DFT results

crystal; space group; system; functional; remark; result
Hf3Ti2Se10; #164; N-on-Se substitution (site 3 of 5), 1-in-30 replacement; PET-OMat-S+D3(BJ) (machine-learned potential); -; energy of substitution 0.37 eV
TaNb4TiC3; Cm; neutral Ta vacancy, 36-atom cell, from the pure elements; BEEF-vdW; doubtful: it includes the strain energy of another functional's geometry; defect formation enthalpy ΔHf 5.04 eV
HfSeTe; P2/m; -; r2SCAN+D3(BJ); -; V/N 28.1 Å³ per atom
VInSbF6; #143; neutral F vacancy (2-fold site), 27-atom supercell, elemental reference states; DFT-r2SCAN; doubtful: it includes the strain energy of another functional's geometry; defect formation enthalpy ΔHf 4.26 eV
CaZn3Ga; #42; -; SevenNet-0 (machine-learned potential); -; V/N 19.3 Å³ per atom
BaMg2O3 (100); #71; thickness t = 7.1 Å; HISS; doubtful: it includes the strain energy of another functional's geometry; surface energy γ 1.33 J/m2
Zr6CN2 (10-10); #162; thickness t = 19.6 Å; DFT-r2SCAN; -; DOS within ~0.2 eV of EF 0.887 states/eV per atom
HfVSi2O7; C2; N substituting for O (site 1 of 4), 1 in 21; DFT-PBEsol; -; "total magnetic moment per cell 8 μB; largest on-site spin moment 2.096 μB"